DFT results

At the PBEsol+SOC level, VHf in Pm-3m, cubic (remark: doubtful: it includes the strain energy of another functional's geometry) shows a ΔH_mix from the Im-3m end members V and Hf of 131.1 meV/atom.